Simulation summary

H adatom on Ru(0001) precovered with 3.8 CO per nm², periodic surface cell of 1.59 square nanometres
functional: RPBE//rev-vdW-DF2
remark: the same calculation in rev-vdW-DF2 missed its lab check on clean surfaces
H2(g)-referenced formation energy: -0.39 eV

amorphous In-Zn oxide (In:Zn = 1:2), O atom (neighbours In at 2.08 Å (which has 5 O), In at 2.17 Å (4 O), In at 2.19 Å (5 O); 2.56 Å from the defect) at an O vacancy (charge +1; the missing O was bonded to 2 In and 2 Zn; nearest metals In at 1.7 Å, Zn at 2.2 Å, Zn at 2.5 Å, In at 2.6 Å and Zn at 2.9 Å)
functional: LAK on r2SCAN geometries
remark: a learned potential made the glass; it may ionize in a larger cell; this form is never the stable one in HSE06
atomic s spin population ρs in the PAW sphere: 0.006 electrons
p spin population ρp inside the atom's PAW sphere: 0.065 electrons

hydroxylated monoclinic HfO2(-111) slab carrying 2.3 bridging and 2.3 terminal OH groups per square nanometer, band of the bend of OH bonded to two Hf (the lower in wavenumber of 2 such; one mode per cell) at the reacting site before the step O-H* + SiMe3Cl → O-SiMe3* + HCl, slab model with a cell area of 1.3 nm²
functional: rev-vdW-DF2
remark: not checked against measurements
integrated IR absorption intensity per cell, polarised along the surface normal: 29 km/mol

clean Si(001)-(2×1) surface with Ge as the topmost atomic layer, reaction Si2H6(g) → Si2H5* + H* (dissociative adsorption) at the two atoms of one dimer (bare Ge and bare Ge), 2.36 nm² simulation cell
functional: r2SCAN+rVV10
Si-Ge bond length of the newly formed bond in the product: 2.38 Å
H-Ge bond length of the newly formed bond in the product: 1.54 Å

Pt2Al3 in P-3m1, Al monovacancy, mult. 1, site sym. -3m.
functional: RPBE + dilute-defect thermodynamics with r2SCAN vibrations
remark: the same calculation in r2SCAN missed its lab check on diffusion in compounds
log₁₀ of the thermal-equilibrium defect concentration per lattice site at 400 °C at exact stoichiometry: -11.4
log10 of the equilibrium defect site fraction (per lattice site) at 400 °C, 0.2 at.% Al excess: -15.1
log10 of the equilibrium defect site fraction (per lattice site) at 400 °C, 0.2 at.% Pt excess: -6.6

a-Si3N4 slab terminated by NH2 (4.3 nm⁻²) and NH (4.3 nm⁻²), reaction [C2H4S2]H* + HfCl4 → [C2H4S2]HfCl3* + HCl at a full inhibitor layer of 1,2-ethanedithiol (bound by ethanedithiol + NH2* → C2H5S2* + NH3; 3.4 per nm²), less one molecule per cell,, A = 1.16 nm², P = 10 Pa
functional: transition-state theory on rev-vdW-DF2//r2SCAN+rVV10
remark: not checked against measurements; its edge-sharing tetrahedra may be unusually reactive; one patch of a glass that a learned potential made; the reference layer relaxed to a lower form; the slab has a lower form; with estimated vibrations
Arrhenius desorption energy E_des of the gaseous product, T = 250 °C: 0.43 eV
log10 k in s⁻¹ for the product desorption step at 250 °C: 11.7

H-terminated Al0.25Ga0.75N(000-1), reaction Mg(C5H5)2(g) + H* → MgC5H5* + C5H6(g) (exchange with a surface group; the molecule's C atom bonds to the surface group's H atom, and the rest of the molecule stays on the surface) at a surface N atom, H adatoms at 0.75 per surface atom, 1.04 nm² cell
functional: RPBE//r2SCAN+rVV10
remark: not checked against measurements; crowded by its periodic images; one random arrangement of the alloy
activation energy referenced to an intermediate: 1.24 eV
TS energy vs. separated reactants: 1.76 eV
reverse activation energy from an intermediate: 0.24 eV

Ga2O3 in the amorphous state, O atom (neighbours Ga at 1.85 Å (which has 4 O), Ga at 1.89 Å (4 O), Ga at 1.96 Å (5 O); 3.46 Å from the defect) at an O vacancy holding one H (charge 0; as H on metal; the missing O was bonded to 3 Ga; nearest metals Ga at 1.6 Å, Ga at 2.0 Å, Ga at 2.1 Å, Ga at 3.3 Å and Ga at 3.4 Å)
functional: LAK on r2SCAN geometries
remark: a learned potential made the glass; this form is never the stable one in HSE06
atomic s spin population ρs in the PAW sphere: 0.006 electrons
p spin population ρp inside the atom's PAW sphere: 0.037 electrons

boron nitride (BN) in F-43m, B monovacancy, charge -1, spin 1, about Cs symmetry, nucleus: B with 4 N at 1.51 to 1.58 Å, 1.51 Å from the atom with the most spin, mean of 2 alike
functional: DD-PBE0 on HSE06 geometries
¹¹B Fermi contact term A_iso: -9.03 MHz
dipolar hyperfine coupling T of ¹¹B (A∥ = a_iso + 2T): 1.31 MHz
¹¹B quadrupolar coupling constant CQ: -0.45 MHz
atomic spin population (Voronoi partitioning): -0.007 electrons

a-In-Ga-Zn-O (In:Ga:Zn = 2:3:1) containing an H_i defect, avg. over sites
functional: DD-PBE0
remark: a learned potential made the glass; leaves out levels buried in the valence band, so may be too shallow
EKS − E_CBM for the occupied H level, q = -1: -3.17 eV

amorphous indium-gallium oxide (1:1 In:Ga), O atom (bonded to 4 In; 3.89 Å from the defect) at interstitial H (charge -1; as H on metal; nearest metals Ga at 1.6 Å, In at 1.8 Å, Ga at 3.3 Å, In at 3.3 Å and In at 3.5 Å)
functional: LAK on r2SCAN geometries
remark: such values missed their lab check; a learned potential made the glass; usually not the lowest form at this charge; includes a lasting rearrangement of the glass
¹⁷O NMR quadrupolar coupling parameter C_Q: -2.79 MHz

gaseous Te(CF3)Cl, name: chloro(trifluoromethyl)tellurium
functional: ωB97M-V//ωB97X-D3(BJ)
tellurium 5p content of the orbital containing the added electron in the relaxed negative ion: 63 %
chlorine 3p content of the orbital containing the added electron in the relaxed negative ion: 24 %
RMS radius of the excess-electron orbital in the relaxed anion: 2.0 Å

gas-phase dissociative ionization e⁻ + Rh(MeCp)(C4H6) → Rh(C4H6) + MeCp⁺ + 2 e⁻, ligand: butadiene
functional: PBE0-D3(BJ)//ωB97X-D3(BJ)
remark: not checked against measurements; a ground state's spin is unsure
thermochemical threshold at 0 K: 12.19 eV

gaseous LuCl, name: lutetium monochloride
functional: ωB97M-V//ωB97X-D3(BJ)
remark: more diffuse functions might bind the anion more
lutetium 5d content of the orbital containing the added electron in the relaxed negative ion: 19 %
proportion of the added electron's orbital lying outside the occupied shells of the free atoms at the optimized anion geometry: 81 %
RMS radius of the excess-electron orbital in the relaxed anion: 3.9 Å

H_i near the Al2O3/Al0.25Ga0.75N(0001) interface, 4.6 Å into the Al0.25Ga0.75N from interface 1, the Ga face, (0001), of Al0.25Ga0.75N against Al2O3, bonded to 1 N at charge +1, bonded to 1 Al + 2 Ga at charge -1
functional: HISS
remark: one site in one model; its depth differs with its charge; the same calculation in HSE06 missed its lab check
thermodynamic charge-state transition energy (+1/-1) from the valence band top of Al0.25Ga0.75N: 3.43 eV

Ge–Si bond oxidation in Ge(SiH3)2(OH)-SiH3 (SiGe model cluster) by aqueous HO2⁻, multistep oxidation in 1 M etchant with 3 extra explicit solvent waters
functional: LC-ωPBE-D3(BJ)/SMD//B3LYP-D4
remark: this method missed its lab check
Gibbs energy ΔG of the post-reactive complex relative to the reactants at infinite separation (25 °C): -434.3 kJ/mol